Simulation summary

1. karrooite (magnesium dititanate) (Cmcm, No. 63): r2SCAN meta-GGA volumetric mass density 3.66 g cm⁻³, decomposition energy ΔEd (compound minus competing phases) -2 meV atom⁻¹, atomisation energy per atom 6.44 eV/atom [measured: density 3.58 g/cm³]
2. HfTa2N3 (P3112): r2SCAN meta-GGA volumetric mass density 14.71 g cm⁻³, decomposition energy ΔEd (compound minus competing phases) 261 meV atom⁻¹, atomisation energy per atom 7.39 eV/atom, electronic density of states at the Fermi level N(EF) 0.33 per eV per atom
3. tetragonal Cu₈Ni₄Fe₃AlS₁₆ (I4̄2m, No. 121): r2SCAN meta-GGA volumetric mass density 4.30 g cm⁻³, decomposition energy ΔEd (compound minus competing phases) 22 meV atom⁻¹, atomisation energy per atom 4.08 eV/atom
4. rhombohedral digallium trisulfide (R3̄m, No. 166): rev-vdW-DF2 volumetric mass density 4.11 g cm⁻³, decomposition energy ΔEd (compound minus competing phases) 121 meV atom⁻¹ [measured: Ga2S3 (Cc): density 3.65 g/cm³ (298 K)]
5. monoclinic strontium tungsten oxide (P2₁/c, No. 14): r²SCAN+rVV10 volumetric mass density 6.05 g cm⁻³, decomposition energy ΔEd (compound minus competing phases) 73 meV atom⁻¹, atomisation energy per atom 6.47 eV/atom [measured: SrWO4 (tetragonal, I41/a): density 6.372 g/cm³ (X-ray)]
6. Na3Ba2Th3F18 (Im-3m): r²SCAN+rVV10 volumetric mass density 5.93 g cm⁻³, decomposition energy ΔEd (compound minus competing phases) 11 meV atom⁻¹, atomisation energy per atom 5.69 eV/atom
7. BSe (C2/m): r²SCAN+rVV10 volumetric mass density 4.48 g cm⁻³, decomposition energy ΔEd (compound minus competing phases) -53 meV atom⁻¹, atomisation energy per atom 4.74 eV/atom
8. monoclinic iridium (C2/m, No. 12): r2SCAN meta-GGA volumetric mass density 20.63 g cm⁻³, decomposition energy ΔEd (compound minus competing phases) 234 meV atom⁻¹, atomisation energy per atom 6.89 eV/atom, electronic density of states at the Fermi level N(EF) 0.97 per eV per atom [measured: Ir (Fm-3m): cohesive energy 159.9 kcal/mol (heat of atomization); Ir (fcc, Fm-3m): density 22.55 g/cm³ (298 K)]
9. rhombohedral GdCd₇Zn₈SbTe₇Se₈ (R3m, No. 160): r²SCAN+rVV10 volumetric mass density 5.65 g cm⁻³, decomposition energy ΔEd (compound minus competing phases) 77 meV atom⁻¹, atomisation energy per atom 2.82 eV/atom
10. triclinic Y₃Ta₁₂NbO₃₆ (P1, No. 1), non-spin-polarized: r²SCANh volumetric mass density 8.19 g cm⁻³
11. orthorhombic Hf₂AlGe (Amm2, No. 38): DFT (PBEsol) volumetric mass density 10.47 g cm⁻³, decomposition energy ΔEd (compound minus competing phases) 44 meV atom⁻¹, electronic density of states at the Fermi level N(EF) 0.50 per eV per atom
12. cubic Mo₂Ni₂₁B₆ (Fm3̄m, No. 225): r2SCAN meta-GGA volumetric mass density 8.82 g cm⁻³, decomposition energy ΔEd (compound minus competing phases) 4 meV atom⁻¹, atomisation energy per atom 5.25 eV/atom, electronic density of states at the Fermi level N(EF) 0.58 per eV per atom